Crystal	Method	Remark	Result
CoGa(110) on Y2S3(10-1)	r2SCAN+rVV10	this method failed a lab check: work of separation	interfacial work of separation 0.73 J/m^2
KErS2(0001) on Ag3AsS4(010)	r2SCAN+rVV10	-	interfacial work of separation 0.38 J/m^2; shortest film–substrate distance 3.30 Å; interfacial dipole -3.24 eV